Calculated properties

[HSE06 on r2SCAN+rVV10 geometries] antipolar orthorhombic Pbca Hf0.75Zr0.25O2 with a scandium cation fraction of 12.5% and a compensating oxygen-vacancy concentration of 3.12% of O sites, cell and ions relaxed to zero stress, single Hf21Zr7Sc4O62 SQS cell (remark: not checked against measurements): highest occupied electronic level measured from that of the polar Pca2_1 structure, with energies lined up at the anions = -0.08 eV, CBO with respect to the polar Pca21 phase, aligned at the anions = -0.22 eV